Simulation summary

| Crystal | Symmetry | Functional | Result |
|---|---|---|---|
| InNaRbBr₃ | No. 11 | DFT-HSE06 | calculated smallest valence-to-conduction band separation at the same k-point 3.74 eV; bandgap calculated with spin–orbit coupling (SOC) 3.66 eV |
| KFePdF6 | P312 | DFT-HSE06 | calculated smallest valence-to-conduction band separation at the same k-point 4.14 eV |
| NiTaO(PO4)2 | Pnma | r2SCAN+U | calculated smallest valence-to-conduction band separation at the same k-point 0.34 eV; bandgap calculated with spin–orbit coupling (SOC) 0.34 eV |
| TiSc₂MnO₆ | No. 14 | DFT-HSE06 | calculated smallest valence-to-conduction band separation at the same k-point 3.03 eV |